Simulation summary

the elementary step CHCHCHC* + * → CHCHC* + CH* on Pt(111) was studied in harmonic transition-state theory on RPBE//rev-vdW-DF2, where its log10 of the forward rate constant in s⁻¹ (200 °C) equals -1.6, its log10 of the forward rate constant in s⁻¹ (300 °C) equals 0.9, its log10 of the forward rate constant in s⁻¹ (400 °C) equals 2.7 and its log10 of the backward rate constant in s⁻¹ (300 °C, per site at unit coverages) equals 1.1.
Within DFT-r2SCAN, a Ga atom (bonded to 5 O at 1.82 to 2.29 Å) in amorphous In-Ga oxide (In:Ga = 1:2) (defect-free, quenched sample 1) (remark: such values missed their lab check; a learned potential made the glass) is found to have a quadrupole coupling C_Q of ⁷¹Ga of 14.4 MHz and a field-gradient asymmetry η of 0.48.
Within r2SCAN with semicore states, an In atom (bonded to 6 O at 2.06 to 2.47 Å) in In-Ga-Zn oxide (amorphous, 1:1:2 metal atomic ratio) (pristine structure from quench run 3) (remark: such values missed their lab check, which had only other elements; a learned potential made the glass; the sign means little, as η is near 1) is found to have a quadrupole coupling C_Q of ¹¹⁵In of 229 MHz.
Within DFT-r2SCAN, an In atom (with a share of the trapped electrons; neighbours O at 2.08, 2.16 and 2.20 Å; nearest metal Zn at 2.57 Å; 4.0 Å from the defect) at interstitial H (charge -1; as a hydroxyl; nearest metals Zn at 2.2 Å, Zn at 2.3 Å, Zn at 2.4 Å, Zn at 2.6 Å and In at 2.8 Å) in non-crystalline In-Zn oxide of metal composition In:Zn = 1:3 (remark: not checked against measurements; a learned potential made the glass; it may ionize in a larger cell; metals trap two of the electrons, and in HSE06 such forms are almost never as stable as charge +1; without the cell's charged background, about 0.2 eV higher per unit of positive charge; with the core hole its sign may differ) is found to have an initial-state In 1s binding-energy shift (relative to its element's mean in the defect-free film) of 0.00 eV and an initial-state In 1s binding-energy shift (relative to the same atom without the defect) of -0.13 eV.
Within DFT-r2SCAN, an O atom (bonded to 1 Ga and 2 Zn; 3.02 Å from the defect) at an O vacancy holding one H (charge +1; as H on metal; the missing O was bonded to 2 Ga and 2 Zn; nearest metals Ga at 1.9 Å, Zn at 2.1 Å, Zn at 2.5 Å, Ga at 3.0 Å and Zn at 3.1 Å) in In-Ga-Zn oxide (amorphous, 1:3:6 metal atomic ratio) (remark: such values missed their lab check; a learned potential made the glass) is found to have a quadrupole coupling C_Q of ¹⁷O of 5.55 MHz and a field-gradient asymmetry η of 0.48.
The etch step *WBr3 + *Br → WBr4(g) (the W is an adatom, and takes Br from the terrace) on Br-covered W(110) (3.5 Br atoms per nm² on the terrace) (surface area of 1.13 nm² per cell) was studied in r2SCAN+rVV10 (remark: the saddle covers only part of the step; the saddle may be that of another motion), where its Bader charge of the reacting Br atom at the transition state equals -0.52 e.
Within scalar-relativistic LDA, an isolated pair of neutral Br and Lu atoms (lowest electronic state found, relative to the separate atoms) (remark: not checked against measurements) is found to have an interaction energy (0.35 Å apart) of 8528.0 eV, an interaction energy (0.4 Å apart) of 5786.3 eV, an interaction energy (0.45 Å apart) of 4066.0 eV, an interaction energy (0.5 Å apart) of 2926.2 eV, an interaction energy (0.6 Å apart) of 1544.5 eV and an interaction energy (0.7 Å apart) of 853.4 eV.
Within RPBE//r2SCAN+rVV10, the removal of one surface atom as SiF4(g) on α-cristobalite SiO2(101) precovered with 4.9 F/nm², with 1.8 O/nm² each then replaced by 2 F (surface area of 1.63 nm² per cell) (remark: not checked against measurements; an upper bound) is found to have a removal energy (at the easiest site found, with any ligands taken from the surface) of 1.64 eV.
Within B2GP-PLYP-D3(BJ)//ωB97X-D3(BJ), the gas-phase electron–TaOCl3 collision process yielding the TaCl3⁺ fragment ion, a neutral O atom and 2 free electrons (remark: not checked against measurements) is found to have a thermochemical threshold energy at 0 K of 15.82 eV.
Interstitial H (charge 0; as H on metal; nearest metals Zn at 1.8 Å, Zn at 1.8 Å, Zn at 2.8 Å, Ga at 3.1 Å and Ga at 3.1 Å) in a-InGaZnO4 (low density, 5.53 g/cc) was studied in HSE06 on r2SCAN geometries (remark: not checked against measurements; a learned potential made the glass; the structure isn't a minimum in HSE06; this form is never the stable one in HSE06), where its standard deviation of the whole ESR pattern from In, Ga and H hyperfine splittings equals 14.4 mT, its standard deviation of the whole ESR pattern from In, Ga and H hyperfine splittings (without the nucleus that adds most) equals 3.3 mT and its participation ratio of the spin (as a share of a cell of about 170 atoms) equals 0.033.
atomic H adsorbed on fluorinated anatase TiO2(001), with 4.7 terminal F per nm² (coverage 0.78 per nm²) was studied in r2SCAN+rVV10 (remark: not checked against measurements; a self-trapped state could be lower; the gap nearly closes, so it's sensitive to the cell and method; distant slab atoms move, so it may depend on the cell's size; the real surface's reconstruction is left out), where its adsorption energy (negative if bound) equals -2.03 eV and its adsorption energy (against half a free H2 molecule) equals 0.31 eV.
Mo(NH2)I4* on the Mo/N-terminated β-Mo2N(001) surface was studied in rev-vdW-DF2 (remark: some starts fell apart, so it may be short-lived), where its net Bader charge on the adsorbate equals -1.03 e, its work function change on adsorption (one adsorbate per 1.08 nm²) equals 0.72 eV and its highest harmonic wavenumber of the adsorbate equals 3388 cm-1.
Within DFT (LDA), tetragonal (P42/nmc) ZrO2 co-doped with Gd on 12.5% and Ge on 6.25% of the cation sites, with compensating vacancies on 3.12% of the O sites (fully relaxed, single Zr26Gd4Ge2O62 SQS) (remark: the same calculation in r2SCAN+rVV10 missed its lab check; the polar phase is strongly distorted) is found to have an energy relative to the polar Pca21 phase of -65.1 meV per formula unit.
Within DFT-r2SCAN, polar o-Hf0.5Zr0.5O2 with 6.25% of the cations replaced by Ti ((111) film, +2% biaxial strain, Hf15Zr15Ti2O64 SQS cell, homogeneous polarization switching via the tetragonal phase) (remark: not checked against measurements) is found to have a switching barrier of 41.4 meV per formula unit, an energy of the reversed state relative to the start, with the dopants left in place of 6.6 meV per formula unit and a spontaneous polarization (half the charge switched along c) of 42.5 μC/cm².
the reactant adduct in the vapor-phase protolysis step NiCl2 + HCOOH → Ni(HCOO)Cl + HCl (S = 1) was studied in ωB97X-D3(BJ), where its entropy at 298 K and 1 bar relative to the separated reactants equals -136.2 J/(mol K), its total Hirshfeld charge on the first reactant's atoms equals -0.15 e and its net spin population on the first reactant's atoms equals 1.94.
Within ωB97M-V/SMD//B3LYP-D4, Si–Sn oxidation by HO2⁻(aq) in SiGeSn modeled as the Si(OH)3-SnH3 cluster (3 extra explicit H2O, [etchant] = 1 M, multistep oxidation pathway) (remark: this method missed its lab check; the change with temperature is unreliable) is found to have a Gibbs energy barrier at 80 °C (largest rise from the reactants or any minimum reached first) of 38.1 kJ/mol and a log10 of the Eyring rate per bond in s⁻¹ (80 °C, 1 mol/L of etchant) of 7.2.
Within PBEsol ΔSCF on r2SCAN+rVV10 geometries, a Hf atom (bonded to 3 N and 5 C) of intact adsorbed HfCp(NMe2)3 on hydroxyl-covered monoclinic HfO2(-111) with OH densities of 2.3 nm⁻² (terminal) and 2.3 nm⁻² (bridging) (θ = 0.76 nm⁻²) (remark: its lab check passed, but had no case like this; less sure for a transition metal in a compound) is found to have a core-level Hf 4f7/2 binding-energy shift (relative to the substrate's own line) of -0.07 eV.
the bond scission of adsorbed CH3CH2C(O)CHCCHCHCH that gives CH3CHC(O)CHCCHCHCH* and H* on ruthenium (0001) was studied in rev-vdW-DF2 (remark: this method missed its lab check), where its activation barrier from the adsorbed reactant equals 0.18 eV.
Within rev-vdW-DF2, adsorbed cyclo[C(CCH2)CCHCHCH] on the Ru/Si-terminated CsCl-type RuSi(110) surface (remark: this method missed its lab check) is found to have a formation energy (against CH4(g) and H2(g)) of 7.74 eV.
Within DFT-HSE06, Sn_Mo defect in a free-standing 2H-MoSe2 monolayer (remark: a lower bound, as the guest's own compounds aren't counted; not checked against measurements) is found to have a formation energy when neutral (Mo-rich, with Sn from α-Sn) of 4.67 eV and a formation energy when neutral (Se-rich, with Sn from α-Sn) of 2.36 eV.
rutile TiO2 with 2 Ga_Ti and 1 V_O per 8-f.u. cell (most energetically favorable configuration examined, (001) film with 0% biaxial misfit strain, symmetry Cm, ideal rutile parent-cell axes a ≤ b, constant-strain monodomain response at 0 K) was studied in DFT (LDA) (remark: the same calculation in r2SCAN+rVV10 missed its lab check; functionals disagree on whether it's polar; undoped rutile TiO2 comes out much too soft), where its permittivity between fields of ±1 MV/cm (normal to the film) equals 52.6, its polarization induced by 1 MV/cm (normal to the film, in the stiffer sense) equals 4.52 μC/cm² and its energy density stored at 1 MV/cm (normal to the film, in the stiffer sense) equals 2.24 J/cm³.
the P_Si substitutional defect at the coincidence-site-lattice interface of Si-terminated CoSi2(111) and Ru(0001) (Γ = 1/0.86 atoms/nm², 7:13 interface supercell, twisted by 5.2°, Ru lattice strained 2% and 2%) was studied in DFT-r2SCAN (remark: this method missed its lab check; an idealized interface, with no sites tried inside the Ru; the conductor would break within itself first), where its Rice-Wang change in the work of separation per solute atom (negative if embrittling) (solute on the Ru fracture surface) equals -0.51 eV and its change in the work of separation per area (solute on the Ru fracture surface) equals -0.10 J/m².
A vacancy–vacancy defect pair (VSi–VC) in 4H-CSi (on a hexagonal Si lattice site and a quasi-cubic C lattice site, total spin moment 1 μB in the +1 charge state and 2 μB in the 0 charge state) was studied in HISS (remark: the spin is unsure; may be a broken-symmetry spin state; such values missed their lab check), where its vertical emission energy if radiative (electron capture at charge +1) equals 1.85 eV, its vertical photoionization energy (electron release from charge 0) equals 2.43 eV, its vertical emission energy if radiative (hole capture at charge 0) equals 1.25 eV and its vertical photoionization energy (hole release from charge +1) equals 1.83 eV.
Within ωB97M-V/C-PCM//B3LYP-D4, the aqueous oxidation of the Si-C bond of SiF3-CH3 (a cluster model of a low-k organosilicate) by HO2⁻ (3 extra explicit H2O, [etchant] = 1 M, multistep oxidation pathway) (remark: this method missed its lab check; probably too high, as this functional overestimates saddles with a long O-O bond) is found to have a Gibbs energy of the second transition state relative to the separated reactants (Si-O forms, C-O forms, Si-C breaks, O-O breaks and H transfer, 25 °C) of 89.1 kJ/mol.
formation of cyclo[CH2CH2CH2CH2CH2CH2CHCH]* and H* from cyclo[CH2CH2CH2CH2CH2CH2CH2CH]* on the Ir(211) facet was studied in rev-vdW-DF2, where its C-H distance in the transition state (breaking bond) equals 1.38 Å, its magnitude of the transition state's imaginary frequency (rigid slab) equals 437 cm-1, its net Bader charge on the adsorbate in the transition state equals 0.09 e and its zero-point correction to the forward barrier equals -0.08 eV.
An F atom (bonded to C, and to Ti of the surface) of intact adsorbed hexafluoroacetylacetone (enol) on bare TiSi2 (001) substrate (C54 phase) (θ = 0.64 nm⁻²) was studied in PBEsol ΔSCF on r2SCAN+rVV10 geometries (remark: its lab check passed, but had no case like this; the thin slab distorts; the surface is metastable, as it has a lower form), where its core-level F 1s binding energy (from the Fermi level, calibrated to one measured line) equals 688.26 eV.
Tricarbonyl(cycloheptatriene)molybdenum adsorbed on a full inhibitor layer of ethanol (bound by EtOH + OH* → C2H5O* + H2O; 5.4 per nm²) on OH-terminated amorphous Al2O3 (7.2 OH nm⁻²) (A = 1.11 nm² per cell) was studied in transition-state theory on r2SCAN+rVV10 (remark: not checked against measurements; one patch of a glass that a learned potential made; the slab has a lower form; with estimated vibrations), where its Arrhenius activation energy of molecular desorption (250 °C) equals 0.57 eV, its log10 of the prefactor of molecular desorption in s⁻¹ (250 °C) equals 17.9, its log10 of the rate constant of molecular desorption in s⁻¹ (150 °C) equals 11.2 and its log10 of the rate constant of molecular desorption in s⁻¹ (250 °C) equals 12.5.
An In atom (bonded to 5 O; to 6 O without the defect; 2.48 Å from the defect) at an O vacancy holding two H (charge 0; as two H on metals; the missing O was bonded to 3 In and 1 Zn; nearest metals In at 2.0 Å, In at 2.5 Å, Zn at 2.5 Å, In at 2.7 Å and In at 2.8 Å) in In-Ga-Zn oxide (amorphous, 5:1:3 metal atomic ratio) was studied in DFT-r2SCAN (remark: not checked against measurements; a learned potential made the glass; includes a lasting rearrangement of the glass; with the core hole its sign may differ), where its initial-state In 1s binding-energy shift (relative to its element's mean in the defect-free film) equals 0.43 eV and its initial-state In 1s binding-energy shift (relative to the same atom without the defect) equals 0.40 eV.
Within RPBE//rev-vdW-DF2, the reaction CH2N(CH2)CH2C(CH2)O* → CH2C(CH2)O* + CH2NCH2* on Cu(111) is found to have an activation barrier from the adsorbed reactant of 1.03 eV.
Within DFT-PBEsol, pseudomorphic Zn on Nb(100) (remark: the same calculation in r2SCAN+rVV10 missed its lab check on wetting) is found to have an energy per atom to add monolayer 1 from the unstrained bulk metal (negative if it wets) of -0.76 eV, an energy per atom to add monolayer 2 from the unstrained bulk metal of -0.02 eV, an energy per atom to add monolayer 3 from the unstrained bulk metal of 0.01 eV, a change in surface energy from the first monolayer, against the bulk metal of -1.13 J/m², a binding energy per atom of the first monolayer against free atoms (positive if bound) of 2.34 eV and an energy per atom to bury the first monolayer under the substrate's top layer of 1.20 eV.
The reaction N-H* + HfCl4 → N-HfCl3* + HCl at a full inhibitor layer of butyltrihydroxysilane (bound by Si(nBu)(OH)3 + NH2* → SiC4H11O3* + NH3; 3.4 per nm²) on amorphous Si3N4 with 4.3 NH2 and 4.3 NH per nm² (1.16 nm² cell) was studied in optB88-vdW//r2SCAN+rVV10 (remark: not checked against measurements; an unconfirmed saddle; its edge-sharing tetrahedra may be unusually reactive; one patch of a glass that a learned potential made; the slab has a lower form), where its transition-state energy (relative to the separated reactants) equals 1.38 eV, its activation barrier (from the adsorbed state) equals 2.41 eV and its shift of the transition-state energy by the inhibitor (inhibited less uninhibited surface, each at its best site) equals 2.61 eV.
Within PBEsol on rescaled r2SCAN geometries, a free-standing (0001) slab, 3.02 nm thick, of MoP (P-6m2) (atomic layers: 19, termination: P on both faces) (remark: this method missed its lab check on elements' work functions) is found to have a work function of 5.49 eV.